According to WC, ScHf$_{4}$Ti (Amm2, #38) (+2.4% biaxial strain in the (100) plane) has a calculated band gap of 0.00 eV.
At the HSE06 hybrid DFT level, AlGaSbBi (I2$_{1}$2$_{1}$2$_{1}$, #24) shows a hole mass (harmonic mean over directions) of 0.058 m_e, a highest zone-centre vibration of the computed cell of 306.8 cm⁻¹ and an energy of mixing from Ga2SbBi and Al2SbBi in the P-4m2 structure of 3.851 meV/atom.
At the r2SCAN meta-GGA level, Sr2ZrPbO6 (P21/c) shows a mean electron effective mass of 0.48 m_e.
At the optB86b-vdW+U level, scheelite-type CaMoO$_{4}$ (I4$_{1}$/a, #88) (-1% biaxial strain in the (001) plane) shows an energy relative to the unstrained cell of 1.710 meV/atom and a mean in-plane stress, positive in tension of -1.884 GPa.